First-principles data

1. amorphous HfO₂ with 6.7 OH per nm², functionalized through O-H* + Ru(cymene)(chd) → O-Ru(cymene)(chd·H)*, chd = cyclohexadiene, H2 adsorbed, 1.19 nm² surface unit cell: transition-state theory on HSE06-D3(BJ)//r²SCAN+rVV10 (remark: not checked against measurements; one patch of a glass that a learned potential made) lg(k_des/s⁻¹), molecular desorption, T = 150 °C 12.8, lg(k_des/s⁻¹), molecular desorption, T = 250 °C 12.9, lg(k_des/s⁻¹), molecular desorption, T = 350 °C 13.0, lg(k_des/s⁻¹), molecular desorption, T = 450 °C 13.1
2. clean TiN(100) surface, reaction MoCl5 → MoCl4* + Cl* at a full inhibitor layer of acetone (bound by acetone → C3H5O* + ½ H2; 3.4 per nm²), 1.78 nm² supercell, gas pressure 10 Pa: transition-state theory on rev-vdW-DF2//r²SCAN+rVV10 (remark: not checked against measurements; from a constrained structure, not a true saddle; with estimated vibrations) log10 of the site-normalised net rate (s⁻¹) at 250 °C, parallel reactions not considered 4.1, log10 of the site-normalised net rate (s⁻¹) at 400 °C, parallel reactions not considered 4.1, log10 of the site-normalised net rate (s⁻¹) at 550 °C, parallel reactions not considered 2.5
3. clean (110) surface of tungsten, dimethylbis(methylcyclopentadienyl)hafnium adsorbed on a full inhibitor layer of aniline (bound by aniline → C6H6N* + ½ H2; 2.7 per nm²), 1.48 nm² supercell, gas pressure 10 Pa: transition-state theory on optB88-vdW//r²SCAN+rVV10 (remark: not checked against measurements; with estimated vibrations) log10 of the equilibrium fractional coverage by the intact molecule at 250 °C, ignoring reactions -5.4
4. methylated amorphous SiO2 (a model of SiOCH), with 2.8 Si-CH3 and 1.4 OH per nm², bis(1-dimethylamino-2-propoxo)nickel adsorbed, 1.45 nm² cell: r²SCAN+rVV10 (remark: one patch of a glass that a learned potential made; the slab may have a lower form) shortest distance from the molecule's O to the surface's H 1.43 Å, q_Bader of the adsorbed molecule 0.09 e